Calculated properties

Q: What does r2SCAN+rVV10 give for SrPb3O4 (Pm)?
A: The me* is 0.35 m₀.

Task: estimate the SevenNet-0 (machine-learned potential) result for MoSi2-type Au2Al (I4/mmm).
Answer: lowest zone-centre optic mode frequency (negative when imaginary) 46.80 cm^-1

Q: What does DFT-PBEsol give for TiPtSi (F-43m) (+1% isotropic strain within the (001) plane)?
A: The calculated Eg (direct) is 1.630 eV.

Task: estimate the SevenNet-0 (machine-learned potential) result for TaWMo2N4 (P-3m1).
Answer: bulk modulus 370 GPa

Task: estimate the DFT-HSE06 result for HgZn4SSe4 (R3m) (-1% isotropic strain within the (10-10) plane).
Answer: lowest zone-centre optic mode frequency (negative when imaginary) 24.71 cm^-1

Task: estimate the OFR2 result for beta′-AuZn.
Answer: calculated VBM–CBM gap 0.0 eV
Measurements on it find a band gap of 0 eV (CsCl type, a metal, no gap).

Q: What does DFT (LDA) give for TlZnInI2Br4 (C2)?
A: The me* is 0.70 m₀.

Task: estimate the DFT-PBEsol result for MgIn2 (Cmmm).
Answer: bulk modulus 45 GPa

Q: What does DFT-r2SCAN give for AgAu2In (P4/mmm)?
A: The mean density of states in a window of roughly ±0.2 eV centred on EF is 0.245 states/eV per atom, the avg. Fermi velocity vF is 12.75 10⁵ m/s, the Voigt–Reuss–Hill shear modulus is 15.18 GPa, the Hill-averaged Young's modulus is 43.58 GPa, the elastic tensor component C11 is 145.0 GPa and the elastic tensor component C12 is 77.46 GPa.

Task: estimate the DFT-PBEsol result for Sr2MnSnO6 (I4/m) (-1.2% isotropic strain within the (001) plane).
Answer: net spin moment 0.3 μB per atom

Task: estimate the r2SCAN+SOC result for Zn2Y6Ga3Si (I4mm).
Answer: formation energy per atom -0.6 eV atom⁻¹

Q: What does DFT (LDA) give for Na2ScPS4 (P2/m)?
A: The me* is 0.27 m₀.

Q: What does DFT-HSE06 give for KRbS (P6_3/mmc)?
A: The calculated density is 2.739 g/cm3, the mean nearest-neighbour (NN) spacing is 3.322 Å, the lattice parameter a is 5.469 Å, the unit-cell edge length c is 7.331 Å and the mean distance between the rubidium site and the 3 closest atoms is 3.158 Å.

Task: estimate the r2SCAN+rVV10 result for ZnSb2Te (R3m) (remark: doubtful: it includes the strain energy of another functional's geometry).
Answer: formation energy per atom -0.2 eV atom⁻¹

Task: estimate the DFT-r2SCAN result for CdSb2 (P4_32_12) (remark: without LO-TO splitting).
Answer: highest optical phonon frequency at Γ 183 cm^-1

Task: estimate the AM05 result for MnPt (Pmma).
Answer: net spin moment 0.0 μB per atom

Q: What does PET-MAD-S 1.6 (machine-learned potential) give for CdAl2Te4 (P-42m)?
A: The lowest zone-centre optic mode frequency (negative when imaginary) is 51.79 cm^-1, the Tr(κL)/3 at room temperature is 5.367 W/m-K, the lattice thermal conductivity κ⊥ (normal to c) at room temperature is 6.388 W/m-K, the lattice thermal conductivity κL along c at room temperature is 3.326 W/m-K and the average κL at room temperature (isotopically pure) is 5.508 W/m-K.

Task: estimate the GAM result for CdGaPSe (R3m).
Answer: harmonic average of the effective mass of holes over crystal directions 0.183 m₀, Voigt–Reuss–Hill shear modulus 29.35 GPa, Hill-averaged Young's modulus 74.19 GPa, elastic tensor component C11 93.07 GPa and elastic tensor component C12 29.37 GPa

Task: estimate the DFT-r2SCAN result for Ag4O3 (I41/amd) (on the lattice of Cu4O3).
Answer: mean density of states in a window of roughly ±0.4 eV centred on EF 0.386 states/eV per atom

Q: What does DFT-PBEsol give for Be2Cd2ZnTe5 (R3m)?
A: The harmonic average of the effective mass of holes over crystal directions is 0.271 m₀.

Q: What does HSE12s give for Ag3TiF7 (R3m)?
A: The calculated VBM–CBM gap is 3.8 eV.

Task: estimate the DFT-PBEsol result for rock-salt SrO (Fm-3m) (+1.2% biaxial strain in the (110) plane).
Answer: total (electronic + ionic) dielectric constant 21
Measurements on unstrained SrO (Fm-3m) find a static permittivity of 13.3 (273 K, at 2 MHz).

Q: What does SevenNet-l3i5 (machine-learned potential) give for Nb2Al (P6_3/mmc)?
A: The formation energy per atom is -0.2 eV atom⁻¹.

Q: What does DFT-HSE06 give for GaAl6P4As3 (R3m) (-1% isotropic strain within the (11-20) plane)?
A: The calculated Eg (direct) is 2.439 eV.